{"compound": "Co1 Ir3 Si4 Zr2", "space_group": "P-4m2", "method": "r2SCAN", "colour CIELAB (L*)": 77, "colour CIELAB (a*)": 2, "colour CIELAB (b*)": 0.00, "colour CIELAB (C*)": 2}